Computed values

formula, case, theory, remark, effective Bader charge at the TS geometry of the Al atom taking part in the reaction [e], effective Bader charge at the TS geometry of the C atom taking part in the reaction [e]
α-cristobalite SiO2(101) at a hydroxyl coverage of 4.9 nm⁻² (one OH per silanol Si), "reaction O-AlMe2* + H2 → O-AlHMe* + CH4 (co-reactant's ligand exchange; following O-H* + AlMe3 → O-AlMe2* + CH4; the grafted Al is bonded to one O and one OH of the surface), cell area 1.63 nm²", r2SCAN+rVV10, charges from the smooth valence density, 2.37, -0.57